We ran GLLB-SC on cubic SiO2 (space group Fd-3m, no. 227) (+3.6% uniaxial strain along [001]) and found that its average electron effective mass is 0.62 m_0. Experimentally, SiO2 (amorphous) has an electron mass of 0.5 m_e (film, tunnelling effective mass, thermally grown thin oxide, Fowler-Nordheim tunnelling). We ran DFT (LDA) on monoclinic indium gallium phosphide InGa2P3 (space group Cm, no. 8) (+0.75% uniaxial strain along [100]) and found that its average electron effective mass is 0.13 m_0.